Relaxed structures from a DFT study of Zr on Ga's site next to interstitial H in Ga2O3 (C2/m); at a 6-fold site of Ga

They can include metastable forms, forms that only their symmetry keeps from distorting, and reference structures, such as a clean host or a free molecule. Many lattices were held, and may come from another functional. Learned potentials proposed many of the starting structures, and made any amorphous part.

A supercell with the defect (31 Ga, 1 H, 48 O and 1 Zr atoms), relaxed in r2SCAN:
81
Lattice="-7.5171 -1.5199 5.6388 -6.1283 7.5996 -0.0022 -4.7395 -7.5996 -5.6432" pbc="T T T"
O -8.842 -3.021 -5.275
Ga -6.935 -6.051 -4.595
Ga -6.924 -3.029 -4.598
O -5.036 -6.057 -4.268
O -11.175 -1.518 -4.261
Ga -4.036 -4.527 -3.964
Ga -10.171 -3.031 -3.967
Ga -10.187 0.012 -3.982
O -7.306 -7.602 -3.473
O -7.374 -1.535 -3.454
O -7.317 -4.552 -3.44
O -9.658 -6.052 -2.221
O -9.671 -3.041 -2.208
O -3.576 -1.837 -2.213
O -9.674 -0.027 -2.222
O -9.696 2.963 -2.191
Ga -6.852 -4.589 -1.669
Ga -12.968 -3.038 -1.654
Ga -6.883 -1.56 -1.699
Ga -12.982 -0.014 -1.686
Ga -6.894 1.542 -1.695
Ga -6.876 4.563 -1.661
O -5.884 -0.007 -1.472
O -11.96 -4.548 -1.39
O -5.872 -3.065 -1.374
O -11.964 -1.519 -1.396
O -11.974 1.495 -1.398
O -5.882 3.045 -1.37
Zr -3.823 -0.006 -1.34
Ga -10.037 -7.556 -1.063
Ga -10.049 -1.533 -1.056
Ga -10.055 -4.552 -1.045
Ga -3.975 -3.18 -0.972
Ga -10.066 1.463 -1.047
O -8.164 -4.566 -0.351
O -14.319 -3.041 -0.373
O -8.157 -1.523 -0.356
O -14.319 0.013 -0.385
O -1.94 0.007 -0.404
O -8.165 1.504 -0.346
O -8.167 4.528 -0.317
O -10.201 -3.04 0.327
O -16.385 -1.509 0.328
O -4.074 -1.541 0.337
O -10.205 -0.013 0.326
O -4.066 1.537 0.331
O -10.227 -6.054 0.351
O -10.23 2.985 0.377
Ga -8.299 -3.047 1.029
Ga -14.541 -1.516 1.032
Ga -8.294 0.002 1.031
Ga -14.462 1.522 1.034
Ga -8.316 3.023 1.062
Ga -8.337 6.046 1.058
O -12.692 -1.527 1.302
O -6.373 0.012 1.312
O -12.561 1.473 1.345
O -12.543 -4.524 1.361
O -6.389 -3.066 1.35
O -6.408 3.038 1.381
Ga -11.536 -2.973 1.634
Ga -5.416 -1.529 1.636
Ga -11.552 -0.076 1.622
Ga -5.389 1.527 1.65
Ga -11.577 2.987 1.684
O -8.677 -4.551 2.196
O -8.509 -1.517 2.202
O -14.895 0.017 2.183
O -8.671 1.504 2.202
O -8.709 4.543 2.217
H -10.706 -1.529 2.362
O -11.107 0.299 3.41
O -11.074 3.088 3.438
O -11.107 6.11 3.417
Ga -8.061 -1.508 3.973
Ga -8.238 1.544 3.982
O -7.189 0.058 4.273
O -13.332 4.521 4.286
Ga -11.429 4.59 4.574
Ga -11.493 1.64 4.655
O -9.544 1.549 5.306

A supercell with the defect (31 Ga, 1 H, 48 O and 1 Zr atoms), relaxed in HSE06:
81
Lattice="-7.5171 -1.5199 5.6388 -6.1283 7.5996 -0.0022 -4.7395 -7.5996 -5.6432" pbc="T T T"
O -8.84 -3.028 -5.269
Ga -6.93 -6.051 -4.593
Ga -6.919 -3.031 -4.598
O -5.03 -6.061 -4.276
O -11.17 -1.521 -4.271
Ga -4.043 -4.53 -3.97
Ga -10.176 -3.034 -3.972
Ga -10.192 0.008 -3.989
O -7.279 -7.604 -3.473
O -7.347 -1.538 -3.453
O -7.293 -4.553 -3.439
O -9.68 -6.052 -2.223
O -9.698 -3.041 -2.211
O -3.613 -1.831 -2.205
O -9.703 -0.029 -2.227
O -9.722 2.96 -2.196
Ga -6.851 -4.589 -1.667
Ga -12.962 -3.04 -1.651
Ga -6.876 -1.56 -1.697
Ga -12.976 -0.014 -1.684
Ga -6.885 1.544 -1.691
Ga -6.87 4.568 -1.657
O -5.888 -0.006 -1.467
O -11.964 -4.55 -1.385
O -5.882 -3.067 -1.366
O -11.971 -1.521 -1.392
O -11.982 1.496 -1.396
O -5.891 3.05 -1.362
Zr -3.827 -0.008 -1.324
Ga -10.036 -7.556 -1.065
Ga -10.054 -1.533 -1.057
Ga -10.071 1.46 -1.053
Ga -10.059 -4.552 -1.045
Ga -3.98 -3.184 -0.978
O -8.169 -4.566 -0.359
O -14.32 -3.042 -0.382
O -8.161 -1.522 -0.37
O -14.321 0.013 -0.396
O -1.944 0.009 -0.424
O -8.169 1.504 -0.357
O -8.17 4.53 -0.327
O -10.201 -3.039 0.335
O -16.376 -1.512 0.34
O -10.207 -0.011 0.333
O -4.062 1.534 0.344
O -10.224 -6.056 0.361
O -4.07 -1.536 0.351
O -10.228 2.991 0.382
Ga -8.297 -3.046 1.029
Ga -14.53 -1.517 1.038
Ga -8.292 0.003 1.028
Ga -14.46 1.524 1.038
Ga -8.314 3.022 1.061
Ga -8.335 6.04 1.064
O -6.384 -3.063 1.346
O -12.68 -1.526 1.306
O -6.369 0.015 1.309
O -12.556 1.48 1.339
O -12.537 -4.526 1.356
O -6.404 3.037 1.376
Ga -11.537 -2.975 1.638
Ga -5.424 -1.526 1.634
Ga -11.555 -0.07 1.625
Ga -5.394 1.528 1.649
Ga -11.581 2.992 1.679
O -8.659 -4.547 2.2
O -8.485 -1.514 2.194
O -14.866 0.018 2.186
O -8.652 1.504 2.203
O -8.685 4.54 2.22
H -10.687 -1.53 2.392
O -11.145 0.291 3.418
O -11.099 3.09 3.434
O -11.127 6.11 3.414
Ga -8.06 -1.506 3.965
Ga -8.229 1.541 3.983
O -7.19 0.055 4.274
O -13.336 4.528 4.286
Ga -11.43 4.592 4.57
Ga -11.496 1.642 4.651
O -9.543 1.548 5.295

A supercell with the defect (31 Ga, 1 H, 48 O and 1 Zr atoms), relaxed in PBEsol:
81
Lattice="-7.5171 -1.5199 5.6388 -6.1283 7.5996 -0.0022 -4.7395 -7.5996 -5.6432" pbc="T T T"
O -8.843 -3.021 -5.276
Ga -6.934 -6.054 -4.595
Ga -6.922 -3.031 -4.595
O -5.034 -6.059 -4.267
O -11.175 -1.518 -4.261
Ga -4.038 -4.53 -3.964
Ga -10.172 -3.031 -3.966
Ga -10.188 0.01 -3.982
O -7.314 -7.602 -3.474
O -7.379 -1.537 -3.453
O -7.325 -4.554 -3.443
O -9.653 -6.052 -2.222
O -9.667 -3.041 -2.208
O -3.571 -1.835 -2.211
O -9.669 -0.028 -2.223
O -9.691 2.963 -2.192
Ga -6.855 -4.589 -1.673
Ga -12.969 -3.037 -1.656
Ga -6.883 -1.559 -1.699
Ga -12.982 -0.013 -1.688
Ga -6.894 1.542 -1.695
Ga -6.877 4.563 -1.662
O -5.884 -0.007 -1.469
O -11.962 -4.548 -1.391
O -5.876 -3.065 -1.378
O -11.968 -1.519 -1.393
O -11.978 1.496 -1.4
O -5.885 3.044 -1.372
Zr -3.827 -0.006 -1.34
Ga -10.037 -7.557 -1.066
Ga -10.051 -1.533 -1.058
Ga -10.068 1.463 -1.052
Ga -10.057 -4.553 -1.048
Ga -3.979 -3.18 -0.975
O -8.165 -4.566 -0.351
O -14.318 -3.042 -0.371
O -8.157 -1.523 -0.356
O -14.318 0.013 -0.384
O -1.944 0.006 -0.404
O -8.165 1.505 -0.345
O -8.167 4.53 -0.316
O -10.202 -3.04 0.326
O -16.384 -1.51 0.328
O -4.077 -1.534 0.332
O -10.206 -0.013 0.326
O -4.068 1.53 0.326
O -10.228 -6.055 0.351
O -10.231 2.985 0.376
Ga -8.297 -3.047 1.03
Ga -14.539 -1.517 1.037
Ga -8.292 0.003 1.034
Ga -14.461 1.522 1.037
Ga -8.314 3.024 1.065
Ga -8.338 6.047 1.059
O -6.386 -3.063 1.349
O -12.688 -1.527 1.313
O -6.372 0.014 1.313
O -12.559 1.476 1.346
O -12.541 -4.525 1.362
O -6.404 3.037 1.38
Ga -11.535 -2.976 1.636
Ga -5.416 -1.526 1.636
Ga -11.553 -0.071 1.624
Ga -5.387 1.527 1.65
Ga -11.577 2.99 1.686
O -8.683 -4.55 2.196
O -8.513 -1.517 2.2
O -14.9 0.017 2.184
O -8.677 1.505 2.202
O -8.716 4.544 2.216
H -10.676 -1.53 2.37
O -11.101 0.296 3.412
O -11.068 3.087 3.438
O -11.1 6.11 3.416
Ga -8.065 -1.509 3.972
Ga -8.237 1.543 3.981
O -7.191 0.056 4.272
O -13.335 4.521 4.286
Ga -11.429 4.59 4.569
Ga -11.495 1.639 4.653
O -9.543 1.547 5.306

A supercell with the defect (31 Ga, 1 H, 48 O and 1 Zr atoms), relaxed in RPBE:
81
Lattice="-7.5171 -1.5199 5.6388 -6.1283 7.5996 -0.0022 -4.7395 -7.5996 -5.6432" pbc="T T T"
O -8.853 -3.018 -5.285
Ga -6.946 -6.055 -4.59
Ga -6.935 -3.03 -4.583
O -5.043 -6.057 -4.252
O -11.184 -1.515 -4.245
Ga -4.031 -4.527 -3.958
Ga -10.168 -3.028 -3.961
Ga -10.183 0.014 -3.975
O -7.366 -7.601 -3.469
O -7.377 -4.555 -3.437
O -7.428 -1.535 -3.444
O -9.605 -6.051 -2.229
O -9.62 -3.039 -2.212
O -3.51 -1.841 -2.223
O -9.62 -0.027 -2.226
O -9.641 2.965 -2.196
Ga -6.861 -4.589 -1.676
Ga -12.976 -3.034 -1.659
Ga -6.886 -1.556 -1.699
Ga -12.989 -0.011 -1.691
Ga -6.897 1.537 -1.697
Ga -6.886 4.558 -1.665
O -5.866 -0.007 -1.477
O -11.956 -4.545 -1.406
O -5.865 -3.064 -1.395
O -11.959 -1.516 -1.407
Zr -3.807 -0.008 -1.364
O -11.969 1.497 -1.413
O -5.874 3.041 -1.39
Ga -10.028 -7.555 -1.076
Ga -10.049 -4.552 -1.056
Ga -10.041 -1.532 -1.062
Ga -10.057 1.465 -1.056
Ga -3.97 -3.176 -0.98
O -14.31 -3.042 -0.359
O -14.31 0.015 -0.373
O -1.937 0.004 -0.392
O -8.154 -4.564 -0.34
O -8.144 -1.522 -0.339
O -8.152 1.505 -0.332
O -8.155 4.529 -0.302
O -10.239 -6.053 0.339
O -10.211 -3.039 0.318
O -16.401 -1.508 0.313
O -4.087 -1.53 0.309
O -10.213 -0.015 0.32
O -4.079 1.522 0.305
O -10.24 2.981 0.368
Ga -8.306 -3.047 1.043
Ga -14.558 -1.517 1.043
Ga -8.301 0.001 1.048
Ga -14.471 1.521 1.043
Ga -8.321 3.024 1.074
Ga -8.348 6.051 1.063
O -12.706 -1.527 1.316
O -6.379 0.012 1.329
O -12.552 -4.526 1.375
O -6.391 -3.064 1.363
O -12.567 1.474 1.357
O -6.409 3.038 1.391
Ga -11.538 -2.975 1.633
Ga -5.405 -1.527 1.634
Ga -11.555 -0.075 1.622
Ga -5.379 1.526 1.649
Ga -11.571 2.986 1.692
O -8.725 -4.554 2.2
O -8.56 -1.519 2.221
O -14.948 0.017 2.19
O -8.718 1.508 2.208
O -8.766 4.548 2.221
H -10.707 -1.531 2.353
O -11.041 0.3 3.401
O -11.015 3.083 3.433
O -11.052 6.11 3.409
Ga -8.057 -1.511 3.982
Ga -8.247 1.546 3.981
O -7.183 0.063 4.261
O -13.325 4.512 4.275
Ga -11.488 1.633 4.648
Ga -11.418 4.587 4.56
O -9.535 1.547 5.321
